DFT results

P6_3mc ZnO with a substitutional Nb_Zn concentration of 5.9×10²⁰ cm⁻³ (1.39% of Zn sites), neutral dopants repeated periodically, r2SCAN lattice constants of the undoped host, site symmetry m (Cs), SOC neglected; LAK on r²SCAN geometries (remark: not checked against measurements; another form is close in energy, and other methods may prefer it); Fermi energy measured from the bottom of the conduction band for rigid filling of the undoped host bands with as many electrons 1.181 eV; density of states at the Fermi energy for a rigid-band model of the pristine host with equal electron density 2e+21 per eV per cm³
BAs:Sn (F-43m, [Sn] = 1.1×10²¹ cm⁻³, 3.12% of the B sublattice), periodic charge-neutral doping, pristine r2SCAN lattice constants, SOC not included; LAK on r²SCAN geometries (remark: not checked against measurements); Fermi level position above the CBM (pristine host, same electron density, compensating jellium) 0.292 eV
hexagonal GaN (P63mc) with Zr substituting for 2.78% of the Ga atoms (1.2×10²¹ cm⁻³), periodic charge-neutral doping, pristine r2SCAN lattice constants, SOC not included; LAK on r²SCAN geometries (remark: not checked against measurements); Fermi level relative to the conduction band minimum 1.255 eV
orthorhombic Pmc2₁ MgZnO2 with Si at 1.3×10²¹ cm⁻³ on 6.25% of Zn sites, ordered alloy, periodic dopants in charge state q = 0, undoped lattice parameters from r2SCAN, w/o SOC; HSE06 on r²SCAN geometries (remark: not checked against measurements); Fermi energy measured from the bottom of the conduction band for rigid filling of the undoped host bands with as many electrons 1.589 eV; density of states at the Fermi energy for a rigid-band model of the pristine host with equal electron density 3.3e+21 per eV per cm³
heavily doped GaP (F-43m) with 3.12% substitution of Ga by Si ([Si] = 7.7×10²⁰ cm⁻³), periodic charge-neutral doping, pristine r2SCAN lattice constants, SOC not included; r²SCAN (remark: not checked against measurements; the sampled k-points may miss some valleys); Fermi level position above the CBM (pristine host, same electron density, compensating jellium) 0.216 eV
Al:CdS in the wurtzite (P6₃mc) structure at [Al] = 2.8×10²⁰ cm⁻³, i.e. 1.39% of the Cd sites, neutral dopants in a periodic supercell, lattice constants fixed at the undoped r2SCAN+rVV10 values, without SOC; r²SCAN (remark: not checked against measurements); Fermi energy measured from the bottom of the conduction band for rigid filling of the undoped host bands with as many electrons 0.679 eV; density of states at the Fermi energy for a rigid-band model of the pristine host with equal electron density 8.2e+20 per eV per cm³
anatase TiO2 (I41/amd) doped with Sb on 6.25% of the Ti sites (1.8×10²¹ cm⁻³), periodic charge-neutral doping, pristine r2SCAN lattice constants, SOC not included; HSE06 on r²SCAN geometries (remark: not checked against measurements); Fermi level position above the CBM (pristine host, same electron density, compensating jellium) 0.540 eV
Br:CdSe in the wurtzite (P6₃mc) structure at [Br] = 4.9×10²⁰ cm⁻³, i.e. 2.78% of the Se sites, neutral dopants in a periodic supercell, lattice constants fixed at the undoped r2SCAN+rVV10 values, without SOC; r²SCAN (remark: not checked against measurements); Fermi level position above the CBM (pristine host, same electron density, compensating jellium) 1.100 eV
rutile GeO2:Sb (P42/mnm) with Sb_Ge on 4.17% of Ge sites, 1.5×10²¹ cm⁻³, periodic charge-neutral doping, pristine r2SCAN lattice constants, SOC not included; TASK on r²SCAN geometries (remark: not checked against measurements); Fermi level position above the CBM (pristine host, same electron density, compensating jellium) 1.218 eV
crystalline InGaZnO4 (R3m) at a substitutional Ce doping level of 1.4×10²¹/cm³ (In-site fraction 11.1%), host crystal with unmixed Ga and Zn layers at its undoped r2SCAN lattice constants, regularly spaced neutral dopants, without spin-orbit effects; TASK on r²SCAN geometries (remark: not checked against measurements; dopant states pin the Fermi level, so the carrier count is an estimate); Fermi energy measured from the bottom of the conduction band for rigid filling of the undoped host bands with as many electrons 0.655 eV; density of states at the Fermi energy for a rigid-band model of the pristine host with equal electron density 1.1e+21 per eV per cm³
Si3Ge (P-4m2) with Sb on 1.56% of the Ge sites (1.9×10²⁰ cm⁻³), ordered alloy, periodic array of neutral dopants, at the undoped r2SCAN lattice, no spin-orbit coupling; TASK on r²SCAN geometries (remark: not checked against measurements; the sampled k-points may miss some valleys); Fermi level relative to the conduction band minimum 0.277 eV
heavily doped AlP (F-43m) with 1.56% substitution of P by Se ([Se] = 3.8×10²⁰ cm⁻³), periodic charge-neutral doping, pristine r2SCAN lattice constants, SOC not included; TASK on r²SCAN geometries (remark: not checked against measurements); Fermi level relative to the conduction band minimum 0.233 eV
Zn2SnO4 (P4122) with 6.25% of the Zn sites occupied by Ti (1.5×10²¹ cm⁻³), periodic supercell, dopant charge state q = 0, site next to 6 O, undoped r2SCAN cell parameters, site point group 2, SOC not included; HSE06 on r²SCAN geometries (remark: not checked against measurements; the Fermi level is uncertain); Fermi level relative to the conduction band minimum 1.388 eV
orthorhombic Pmc2₁ MgZnO2 with Ta at 1.3×10²¹ cm⁻³ on 6.25% of Mg sites, ordered alloy, periodic array of neutral dopants, at the undoped r2SCAN lattice, site symmetry 1, no spin-orbit coupling; LAK on r²SCAN geometries (remark: not checked against measurements; another form is close in energy, and other methods may prefer it); Fermi energy measured from the bottom of the conduction band for rigid filling of the undoped host bands with as many electrons 1.084 eV; density of states at the Fermi energy for a rigid-band model of the pristine host with equal electron density 2.3e+21 per eV per cm³
wurtzite CdSe (P63mc) with I on 2.78% of the Se sites (4.9×10²⁰ cm⁻³), periodic array of neutral dopants, at the undoped r2SCAN+rVV10 lattice, no spin-orbit coupling; TASK on r²SCAN geometries (remark: not checked against measurements); Fermi level relative to the conduction band minimum 0.952 eV
hexagonal GaN (P63mc) with Hf substituting for 6.25% of the Ga atoms (2.7×10²¹ cm⁻³), periodic charge-neutral doping, pristine r2SCAN lattice constants, SOC not included; LAK on r²SCAN geometries (remark: not checked against measurements); Fermi level position above the CBM (pristine host, same electron density, compensating jellium) 1.865 eV
heavily doped ZnTe (F-43m) with 1.56% substitution of Te by I ([I] = 2.8×10²⁰ cm⁻³), neutral dopants in a periodic supercell, lattice constants fixed at the undoped r2SCAN+rVV10 values, without SOC; LAK on r²SCAN geometries (remark: not checked against measurements); Fermi energy measured from the bottom of the conduction band for rigid filling of the undoped host bands with as many electrons 0.395 eV; density of states at the Fermi energy for a rigid-band model of the pristine host with equal electron density 2.6e+21 per eV per cm³
InGaZnO4 (R3m) doped with lanthanum to 7.7×10²⁰ atoms/cm³ (6.25% of the zinc sites), host crystal with unmixed Ga and Zn layers at its undoped r2SCAN lattice constants, regularly spaced neutral dopants, without spin-orbit effects; TASK on r²SCAN geometries (remark: not checked against measurements); Fermi energy measured from the bottom of the conduction band for rigid filling of the undoped host bands with as many electrons 0.918 eV; density of states at the Fermi energy for a rigid-band model of the pristine host with equal electron density 1.5e+21 per eV per cm³
I-doped β-Ga2O3 (C2/m, 5.56% of O sites substituted, 3.2×10²¹ cm⁻³), neutral dopant superlattice, 3 Ga nearest neighbors, 1 of them tetrahedrally coordinated, lattice fixed at the undoped r2SCAN value, without SOC; TASK on r²SCAN geometries (remark: not checked against measurements); Fermi level relative to the conduction band minimum 1.581 eV
Si-doped InAlP2 (P-4m2, 6.25% of In sites substituted, 6.8×10²⁰ cm⁻³), ordered alloy, periodic dopants in charge state q = 0, undoped lattice parameters from r2SCAN, w/o SOC; r²SCAN (remark: not checked against measurements; the sampled k-points may miss some valleys); Fermi level position above the CBM (pristine host, same electron density, compensating jellium) 0.267 eV
cubic SiC (3C, F-43m) with 6.25% of the carbon atoms replaced by selenium (3.0×10²¹ cm⁻³), periodic charge-neutral doping, pristine r2SCAN lattice constants, SOC not included; TASK on r²SCAN geometries (remark: not checked against measurements); Fermi level position above the CBM (pristine host, same electron density, compensating jellium) 1.538 eV
heavily doped AlAs (F-43m) with 1.56% substitution of Al by Si ([Si] = 3.4×10²⁰ cm⁻³), periodic charge-neutral doping, pristine r2SCAN lattice constants, SOC not included; HSE06 on r²SCAN geometries (remark: not checked against measurements); Fermi energy measured from the bottom of the conduction band for rigid filling of the undoped host bands with as many electrons 0.224 eV; density of states at the Fermi energy for a rigid-band model of the pristine host with equal electron density 2.5e+21 per eV per cm³
InGaZnO4 (R3m) doped with silicon to 4.9×10²⁰ atoms/cm³ (4% of the zinc sites), periodically doped crystal, Ga and Zn segregated by layer, neutral dopants in a Cs configuration, cell held at the pristine r2SCAN size and shape, no spin-orbit interaction; r²SCAN (remark: not checked against measurements); Fermi energy measured from the bottom of the conduction band for rigid filling of the undoped host bands with as many electrons 1.135 eV; density of states at the Fermi energy for a rigid-band model of the pristine host with equal electron density 1.7e+21 per eV per cm³
α-Ga2O3 (R-3c) doped with Hf on 3.12% of the Ga sites (1.3×10²¹ cm⁻³), periodic charge-neutral doping, pristine r2SCAN lattice constants, SOC not included; LAK on r²SCAN geometries (remark: not checked against measurements); Fermi level relative to the conduction band minimum 1.223 eV
P6_3mc ZnO with a substitutional Ti_Zn concentration of 5.9×10²⁰ cm⁻³ (1.39% of Zn sites), periodic charge-neutral doping, pristine r2SCAN lattice constants, SOC not included; LAK on r²SCAN geometries (remark: not checked against measurements); Fermi level position above the CBM (pristine host, same electron density, compensating jellium) 1.185 eV
cubic BN (F-43m) with a 3.12% O fraction on the N sublattice (2.7×10²¹ cm⁻³), periodic charge-neutral doping, pristine r2SCAN lattice constants, SOC not included; TASK on r²SCAN geometries (remark: not checked against measurements); Fermi energy measured from the bottom of the conduction band for rigid filling of the undoped host bands with as many electrons 0.785 eV; density of states at the Fermi energy for a rigid-band model of the pristine host with equal electron density 5.5e+21 per eV per cm³
orthorhombic Pmc2₁ MgZnO2 with Ga at 1.3×10²¹ cm⁻³ on 6.25% of Zn sites, ordered alloy, periodic dopants in charge state q = 0, undoped lattice parameters from r2SCAN, w/o SOC; r²SCAN (remark: not checked against measurements); Fermi level relative to the conduction band minimum 1.096 eV
heavily doped InSb (F-43m) with 3.12% substitution of Sb by Se ([Se] = 4.5×10²⁰ cm⁻³), neutral dopants in a periodic supercell, lattice constants fixed at the undoped r2SCAN+rVV10 values, without SOC; HSE06 on r²SCAN geometries (remark: not checked against measurements; the sampled k-points may miss some valleys); Fermi level position above the CBM (pristine host, same electron density, compensating jellium) 0.973 eV
InAlP2:Se (space group P-4m2) with Se substituting 3.12% of P, [Se_P] = 6.8×10²⁰ cm⁻³, ordered alloy, periodic dopants in charge state q = 0, undoped lattice parameters from r2SCAN, w/o SOC; TASK on r²SCAN geometries (remark: not checked against measurements; the sampled k-points may miss some valleys); Fermi level position above the CBM (pristine host, same electron density, compensating jellium) 0.170 eV
cubic BN (F-43m) with a 3.12% Ge fraction on the B sublattice (2.7×10²¹ cm⁻³), periodic charge-neutral doping, pristine r2SCAN lattice constants, SOC not included; HSE06 on r²SCAN geometries (remark: not checked against measurements); Fermi level position above the CBM (pristine host, same electron density, compensating jellium) 0.790 eV
cubic SrTiO3 (Pm-3m) doped with H on 1.23% of the O sites (6.2×10²⁰ cm⁻³), periodic charge-neutral doping, pristine r2SCAN lattice constants, SOC not included; LAK on r²SCAN geometries (remark: not checked against measurements); Fermi energy measured from the bottom of the conduction band for rigid filling of the undoped host bands with as many electrons 0.108 eV; density of states at the Fermi energy for a rigid-band model of the pristine host with equal electron density 9.5e+21 per eV per cm³
MgZnO2 (space group 26, Pmc2₁) with an F concentration of 6.6×10²⁰ cm⁻³ on O sites (1.56% of them), ordered alloy, periodic array of neutral dopants, site beside 2 Mg and 2 Zn, at the undoped r2SCAN lattice, site symmetry m, no spin-orbit coupling; TASK on r²SCAN geometries (remark: not checked against measurements; another form is close in energy, and other methods may prefer it); Fermi level relative to the conduction band minimum 0.674 eV